Computed values

We ran PBEsol on Ba2ClP (R-3m, #166) (remark: doubtful) and found that its orientationally averaged effective hole mass (harmonic average) is 1.325 mₑ. We ran r2SCAN on Ac4Cl4SSe3 (P-43m, #215) (remark: doubtful) and found that its orientationally averaged effective hole mass (harmonic average) is 1.220 mₑ. We ran PBEsol on Tl2H2I3Br (Fmm2) and found that its orientationally averaged effective hole mass (harmonic average) is 0.412 mₑ, its G_VRH is 6.51 GPa, its Young's modulus (Voigt–Reuss–Hill average) is 17.14 GPa, its highest Γ-point phonon frequency of the simulation cell is 1127 cm^-1, its mixing energy relative to TlHBr2 and TlHI2 in the I4/mcm structure is 3.168 meV atom⁻¹ and its Hill-averaged Poisson ratio is 0.317. We ran r2SCAN on FO4Sb2Tl (C2/m, #12) and found that its orientationally averaged effective hole mass (harmonic average) is 0.845 mₑ. When Ba2AuO2F (R-3m) is calculated with PBEsol (remark: doubtful), the orientationally averaged effective hole mass (harmonic average) is 3.670 mₑ. We ran PBEsol on SbAsO4 (I41/a) and found that its orientationally averaged effective hole mass (harmonic average) is 1.013 mₑ, its elastic constant C11 is 204.4 GPa, its elastic constant C12 is 165.4 GPa, its elastic constant C13 is 97.49 GPa and its elastic constant C33 is 185.2 GPa. When Li3S3SbTe (R3m, #160) is calculated with r2SCAN, the orientationally averaged effective hole mass (harmonic average) is 1.622 mₑ. We ran r2SCAN on BrSbSr2 (I41/amd, #141) and found that its orientationally averaged effective hole mass (harmonic average) is 0.472 mₑ. We ran AM05 on Sr2GaPO6 (Fm-3m) and found that its orientationally averaged effective hole mass (harmonic average) is 0.965 mₑ. When Al5P3As2 (C2) is calculated with r2SCAN, the orientationally averaged effective hole mass (harmonic average) is 0.329 mₑ. When AgAs2CuGa4S4 (C222, #21) is calculated with TASK, the orientationally averaged effective hole mass (harmonic average) is 0.401 mₑ. We ran PBEsol on Cs2KNb3O9 (P3m1, #156) (remark: doubtful) and found that its orientationally averaged effective hole mass (harmonic average) is 1.868 mₑ. We ran SG4 on KRb3Br4F4 (Amm2) and found that its orientationally averaged effective hole mass (harmonic average) is 2.061 mₑ. We ran PBEsol on AlCa2GaO10Ta2 (C2, #5) and found that its orientationally averaged effective hole mass (harmonic average) is 2.330 mₑ and its highest Γ-point phonon frequency of the simulation cell is 909.6 cm^-1. We ran r2SCAN+D3(BJ)+SOC on RbTaSBr4 (C2) and found that its orientationally averaged effective hole mass (harmonic average) is 1.789 mₑ. When CaTe6Zn5 (P3m1, #156) is calculated with PBEsol, the orientationally averaged effective hole mass (harmonic average) is 0.351 mₑ. We ran rSCAN on NaRbK2OI2 (I4mm) (remark: doubtful) and found that its orientationally averaged effective hole mass (harmonic average) is 1.750 mₑ. We ran r2SCAN+D3(BJ)-ATM on Sc3Al3P2O6 (C2/m) and found that its orientationally averaged effective hole mass (harmonic average) is 0.559 mₑ and its highest Γ-point phonon frequency of the simulation cell is 650.2 cm^-1. When NaNbRb2Se4 (I-42m, #121) is calculated with MS1, the orientationally averaged effective hole mass (harmonic average) is 1.188 mₑ. When BeMn3Se4 (Cm, #8) is calculated with HSE06, the orientationally averaged effective hole mass (harmonic average) is 0.904 mₑ and the highest spin magnetic moment among all atomic sites is 4.489 μ_B. We ran EV93 on Cd2HgSeTe2 (P3m1) and found that its orientationally averaged effective hole mass (harmonic average) is 0.132 mₑ. When AuLi5O2Te (P4/mmm, #123) is calculated with PBEsol (remark: doubtful), the orientationally averaged effective hole mass (harmonic average) is 0.413 mₑ. We ran r2SCAN on BaBi2O4S2 (C2, #5) and found that its orientationally averaged effective hole mass (harmonic average) is 2.016 mₑ and its mixing energy relative to BaBi2O6 and BaBi2S6 in the P-31m structure is -4.609 meV atom⁻¹. We ran optB86b-vdW on LiNbO8Ta2 (Cm, #8) (remark: doubtful) and found that its orientationally averaged effective hole mass (harmonic average) is 3.811 mₑ. We ran v2-sregTM on BiO6Ra2Y (C2/m, #12) (remark: doubtful) and found that its orientationally averaged effective hole mass (harmonic average) is 1.520 mₑ. We ran PBEsol on Ag2MgSiTe4 (I-4, #82) and found that its orientationally averaged effective hole mass (harmonic average) is 0.250 mₑ, its G_VRH is 14.12 GPa, its Young's modulus (Voigt–Reuss–Hill average) is 38.44 GPa, its elastic constant C11 is 58.22 GPa and its elastic constant C12 is 39.08 GPa. When As6In7N (R3, #146) is calculated with AK13 (remark: doubtful: the gap is so narrow that the bands may be inverted), the orientationally averaged effective hole mass (harmonic average) is 0.071 mₑ. When half-Heusler HfPtGe (F-43m) is calculated with TASK, the orientationally averaged effective hole mass (harmonic average) is 0.285 mₑ. We ran r2SCAN on Pb3S3Se2Sn2 (R3m, #160) (remark: doubtful: the gap is so narrow that the bands may be inverted) and found that its orientationally averaged effective hole mass (harmonic average) is 0.085 mₑ. When Cd4Se5Sn (Imm2, #44) is calculated with BEEF-vdW, the orientationally averaged effective hole mass (harmonic average) is 1.985 mₑ. When O6PdY2Zn (R-3, #148) is calculated with TASK, the orientationally averaged effective hole mass (harmonic average) is 1.722 mₑ. We ran mBEEF on AgCu2Se4V (P-42m, #111) and found that its orientationally averaged effective hole mass (harmonic average) is 0.667 mₑ.